DFT results

single Pt-for-Nb substitution 1.2 Å under the terminating Si plane of NbSi2(10-12) by rev-vdW-DF2 -> height of Pt above the clean surface's top atoms -1.45 Å, displacement of Pt from the lattice site 0.30 Å, distance from Pt to the nearest Si 2.49 Å, distance from Pt to the nearest Nb 2.99 Å, Bader charge of Pt -1.24 e, largest displacement of a host atom 0.58 Å
pristine m-HfO2(-111), ordered monolayer of the alcohol C4H10O (R-OH → RO* + H*, R = butyl, H* on a surface anion) by BEEF-vdW on rev-vdW-DF2 geometries (remark: this kind of calculation missed its lab check; at one density or more, protons moved, so the layer isn't quite the equation's product) -> packing density with the lowest energy per molecule (out of 2.29 and 4.58) 2.29 molecules/nm²
anatase-type TiO2, (112) film at +1% biaxial strain, space group C2/c, the ideal anatase cell's axes a ≤ b, single domain at 0 K and fixed strain by r²SCAN+rVV10 with PBEsol's Born charges and ε∞ (remark: this method missed its lab check) -> mean static permittivity 50.1, static permittivity normal to the film 49.0, static permittivity along a 60.9, static permittivity along b 60.9, static permittivity along c 28.5
SiOCH, modeled as methylated amorphous SiO2 with 2.8 Si-CH3 and 1.4 OH per nm², reaction O-[C3H9Si]* + Ru(acac)3 → O-Ru(acac)2* + [C3H9Si]acac (Ru(acac)3 = tris(acetylacetonato)ruthenium) at a full inhibitor layer of (dimethylamino)trimethylsilane (bound by SiMe3(NMe2) + H* → SiC3H9* + C2H7N; 0.7 per nm²), 1.45 nm² cell by r²SCAN+rVV10 (remark: not checked against measurements; a higher saddle may lie on the way; from a constrained structure, not a true saddle; one patch of a glass that a learned potential made; the slab may have a lower form) -> transition-state energy (relative to the separated reactants) 1.67 eV
Ce-doped tetragonal HfO2 (P42/nmc) with 12.5% of the cation sites substituted, stress-free, one quasi-random Hf28Ce4O64 cell by HSE (remark: not checked against measurements; the tetragonal cell is distorted, and is tetragonal only on average) -> shortest edge of the pseudocubic cell 5.138 Å, middle edge of the pseudocubic cell 5.144 Å, longest edge of the pseudocubic cell 5.171 Å
h-boron nitride, interstitial cobalt (Co_i) by r²SCAN+rVV10 (remark: a lower state may be missing) -> unpaired electrons (charge +1) 2, unpaired electrons (charge 0) 1, unpaired electrons (charge -1) 0.0, local moment on the Co atom (charge +1, in its PAW sphere) 1.85 μB, local moment on the Co atom (charge 0, in its PAW sphere) 1.10 μB
a single Ru adatom on Mo(110) with Ge in a quarter of its top layer by RPBE (remark: the same calculation in r2SCAN+rVV10 missed its lab check on metal adatoms; the added element's arrangement is assumed) -> adsorption energy from the free atom (negative if bound) -5.012 eV
gas-phase reaction Si(CH3)3(N(CH3)2) + cyclo[CH2SiH2CH2SiH2] → Si(CH3)3(CH2SiH2CH2SiH2N(CH3)2), second reactant: a molecular model of a carbosilane ring of two Si; surface modeled: a low-k organosilicate by ωB97X-D3(BJ) -> reaction entropy at 298 K and 1 bar -166.9 J/(mol K), zero-point contribution to the reaction enthalpy 8.1 kJ/mol
organosilicate glass (SiCOH) with CH2 as a quarter of its bridges (modelled as Si32C16O48H32), one CO molecule by rev-vdW-DF2 on r²SCAN+rVV10 geometries (remark: not checked against measurements; the glass is a bond-switching model) -> solution energy at the lowest site (from the free gas, negative if bound, median over 5 cells) -0.29 eV
gallium mononitride (GaN) [F-43m], Te_N at the (111) intrinsic stacking fault, charge +1 by r²SCAN -> Bader charge of Te (on the site nearest the fault plane) -0.67 e, distance from Te to its nearest atom (on the site nearest the fault plane) 2.425 Å, Bader charge of Te (far from the fault) -0.65 e, distance from Te to its nearest atom (far from the fault) 2.418 Å
InGaZnO4 (amorphous), O atom (bonded to 1 In and 2 Ga; 2.30 Å from the defect) at interstitial H (charge +1; as a hydroxyl; nearest metals Ga at 2.4 Å, Zn at 2.5 Å, Zn at 2.7 Å, Zn at 2.8 Å and Ga at 2.9 Å) by r²SCAN (remark: such values missed their lab check; a learned potential made the glass; includes a lasting rearrangement of the glass) -> quadrupole coupling C_Q of ¹⁷O 5.09 MHz, field-gradient asymmetry η 0.10
Sc5Re2C7 [Cmmm], r2SCAN structure, axes c < a < b by LAK + Boltzmann transport with a constant mean free path (remark: the same calculation in r2SCAN missed its lab check; a component's sign depends on the scattering that is assumed; so anisotropic that a polycrystal's value can lie far from the mean) -> ordinary weak-field Hall coefficient at 295 K (negative if electron-like) (field along a) 5.50 ×10⁻¹⁰ m³/C, ordinary weak-field Hall coefficient at 295 K (negative if electron-like) (field along b) -3.77 ×10⁻¹⁰ m³/C, ordinary weak-field Hall coefficient at 295 K (negative if electron-like) (field along c) 13.9 ×10⁻¹⁰ m³/C, ordinary weak-field Hall coefficient at 295 K (negative if electron-like) (averaged over directions) 5.20 ×10⁻¹⁰ m³/C